Computed values

At the LAK on r2SCAN geometries level, an O atom (bonded to 1 In, 1 Ga and 2 Zn; 2.78 Å from the defect) at an O vacancy holding two H (charge +2; as one H on metal and a hydroxyl; the missing O was bonded to 1 In, 1 Ga and 2 Zn; nearest metals Ga at 1.8 Å, Zn at 2.1 Å, In at 2.3 Å, Zn at 2.5 Å and Zn at 3.3 Å) in amorphous InGaZnO4 quenched at 270 K/ps (remark: such values missed their lab check; a learned potential made the glass; the sign means little, as η is near 1) shows a quadrupole coupling C_Q of ¹⁷O of 2.83 MHz.